DFT results

BiMnO3 (C2/c) by r2SCAN+U → site magnetic moment (max.) 3.42 μB, Js 0.75 T; vs lab value: saturation moment per atom = 0.72 μB (monoclinic perovskite); BiMnO3 (monoclinic perovskite, C2): ordered moment = 3.2 μB (for Mn, 20 K, neutron powder diffraction)
Mn4FeIr (P4/mmm) by r²SCAN → site magnetic moment (max.) 3.70 μB, Js 0.19 T, unsigned degree of spin polarisation at EF 55 %, magnetic energy difference ΔE = E_other − EFM (lowest-energy other order) -190 meV per magnetic atom
RbNiF4 (P4/mmm) by r2SCAN+U (remark: the magnetic order is undecided) → site magnetic moment (max.) 0.87 μB, Js 0.00 T
NiAs-type VP (P63/mmc) by r²SCAN → site magnetic moment (max.) 1.14 μB, Js 0.00 T, unsigned degree of spin polarisation at EF 0.0 %, magnetic energy difference ΔE = E_other − EFM (lowest-energy other order) -60.9 meV per magnetic atom
AcMn4Sn2 (P42/mnm) by r²SCAN → site magnetic moment (max.) 4.07 μB, Js 0.00 T, unsigned degree of spin polarisation at EF 0.0 %, magnetic energy difference ΔE = E_other − EFM (lowest-energy other order) -120.7 meV per magnetic atom
AgPbF8 (C2/m) by GGA-PBE → site magnetic moment (max.) 0.37 μB, Js 0.00 T, magnetic energy difference ΔE = E_other − EFM (lowest-energy other order) -10 meV per magnetic atom
LiMn2ReO6 (R3) by PBE+U → site magnetic moment (max.) 4.11 μB, Js 0.00 T, magnetic energy difference ΔE = E_other − EFM (lowest-energy other order) -35 meV per magnetic atom
BaLa2CrS5 (I4/mcm) by GGA-PBE → site magnetic moment (max.) 2.82 μB, Js 0.00 T, unsigned degree of spin polarisation at EF 0.0 %, magnetic energy difference ΔE = E_other − EFM (lowest-energy other order) -35 meV per magnetic atom
Rb2VOF4 (P4mm) by r²SCAN (remark: the magnetic order is undecided) → site magnetic moment (max.) 0.73 μB, Js 0.08 T, magnetic energy difference ΔE = E_other − EFM (lowest-energy other order) 0.0 meV per magnetic atom
Fe2ClF5 (I41md) by r2SCAN+U → site magnetic moment (max.) 4.04 μB, Js 0.00 T, magnetic energy difference ΔE = E_other − EFM (lowest-energy other order) -94 meV per magnetic atom
Ag2FeO3 (C2/m) by PBE+U → site magnetic moment (max.) 3.89 μB, Js 0.00 T, unsigned degree of spin polarisation at EF 0.0 %, magnetic energy difference ΔE = E_other − EFM (lowest-energy other order) -25 meV per magnetic atom
NbVSe4 (P-6m2) by r²SCAN → site magnetic moment (max.) 1.12 μB, Js 0.17 T, unsigned degree of spin polarisation at EF 18 %, magnetic energy difference ΔE = E_other − EFM (lowest-energy other order) 25 meV per magnetic atom
Fe3Cr4Nb3O20 (Cmmm) by r2SCAN+U → site magnetic moment (max.) 4.00 μB, Js 0.26 T, unsigned degree of spin polarisation at EF 100 %, magnetic energy difference ΔE = E_other − EFM (lowest-energy other order) -58 meV per magnetic atom
belloite (Cu(OH)Cl) by r2SCAN+rVV10 → site magnetic moment (max.) 0.65 μB, Js 0.00 T, magnetic energy difference ΔE = E_other − EFM (lowest-energy other order) -17 meV per magnetic atom
Cs2CdTcBr6 (Fm-3m) by r²SCAN → site magnetic moment (max.) 3.76 μB, Js 0.00 T, magnetic energy difference ΔE = E_other − EFM (lowest-energy other order) -83 meV per magnetic atom
Ca3ZnMn2N4 (P3m1) by r2SCAN+rVV10 → site magnetic moment (max.) 3.49 μB, Js 0.01 T, unsigned degree of spin polarisation at EF 58 %, magnetic energy difference ΔE = E_other − EFM (lowest-energy other order) -553 meV per magnetic atom